First-principles data

When Pd2Au2Bi(100) [P4/mbm] (14.5 Å thick film) is calculated with r2SCAN, the average nearest-neighbor distance is 2.737 angstrom, the geometric slab thickness excluding atomic radii is 12.88 angstrom and the shortest nearest-neighbor distance is 2.715 angstrom.